Calculated properties

H_i in a melt-quenched a-InGaZnO4 model, dT/dt = -270 K/ps during the quench, 168-atom cell, configuration 6 | r²SCAN + transition-state theory (remark: a learned potential made the glass; the activation energy is too high, to judge by measurements) | activation energy of the defect diffusion coefficient, charge +1, 100–400 °C 1.27 eV | log10 of the pre-exponential factor of the diffusion coefficient in cm²/s, q = +1, from 100 to 400 °C -2.0